Simulation summary

a-Zr₀.₇₂Si₀.₂₁Al₀.₀₇O₁.₉₆ by r²SCAN+rVV10 (remark: a learned potential made the glass) -> Cahill–Pohl κ_min at 300 K 1.1 W m⁻¹ K⁻¹, high-temperature amorphous limit of thermal conductivity (Cahill–Pohl) 1.3 W m⁻¹ K⁻¹, longitudinal acoustic velocity 6.11 km/s, shear-wave velocity VS 3.19 km/s
amorphous aluminum silicon boron oxynitride (Si/(Al+Si+B) = 0.19, B/(Al+Si+B) = 0.16, N/(N+O) = 0.38) by r²SCAN+rVV10 (remark: a learned potential made the glass) -> average Born effective charge of Al 2.75 e, average Born effective charge of B 2.06 e, average Born effective charge of N -2.22 e, average Born effective charge of O -1.92 e, average Born effective charge of Si 3.16 e
a-C-Si (15 at.% Si, balance C, mass density 2.106 g cm⁻³) by r²SCAN+rVV10 (remark: a learned potential made the glass; this method failed its lab check; its conductivities tend to be low) -> κAF(600 K) 1.63 W m⁻¹ K⁻¹
a-Hf₀.₇₄Si₀.₁₉Al₀.₀₇O₁.₉₆ by r²SCAN+rVV10 (remark: a learned potential made the glass; this method failed its lab check; its conductivities tend to be low) -> κAF(100 K) 0.351 W m⁻¹ K⁻¹, κAF(150 K) 0.479 W m⁻¹ K⁻¹, κAF(200 K) 0.578 W m⁻¹ K⁻¹, κAF(250 K) 0.652 W m⁻¹ K⁻¹, κAF(400 K) 0.776 W m⁻¹ K⁻¹, κAF(500 K) 0.817 W m⁻¹ K⁻¹
a-O-Ta (28.6 at.% Ta, balance O), H-for-O substitution (H_O), ⟨…⟩ over sites by HSE06 hybrid DFT (remark: this method missed its lab check; a learned potential made the glass) -> vertical transition level (0 → +1) relative to the valence band maximum 3.43 eV, vertical transition level (0 → +1), depth below the conduction band minimum 1.46 eV
a-Si-C (26 at.% C, balance Si, mass density 2.414 g cm⁻³) by r²SCAN+rVV10 (remark: a learned potential made the glass; this method failed its lab check; its conductivities tend to be low) -> κAF(600 K) 0.892 W m⁻¹ K⁻¹
amorphous hafnium aluminum lanthanum zirconium oxynitride (Al/(Hf+Al+La+Zr) = 0.26, La/(Hf+Al+La+Zr) = 0.15, Zr/(Hf+Al+La+Zr) = 0.13, N/(N+O) = 0.34) by r²SCAN+rVV10 (remark: a learned potential made the glass) -> density 7.17 g/cm³
amorphous Y39Hf31Al30 oxide by r²SCAN+rVV10 (remark: a learned potential made the glass; this method failed its lab check; its conductivities tend to be low) -> κAF(100 K) 0.414 W m⁻¹ K⁻¹, κAF(150 K) 0.584 W m⁻¹ K⁻¹, κAF(200 K) 0.710 W m⁻¹ K⁻¹, κAF(250 K) 0.800 W m⁻¹ K⁻¹, κAF(400 K) 0.945 W m⁻¹ K⁻¹, κAF(500 K) 0.990 W m⁻¹ K⁻¹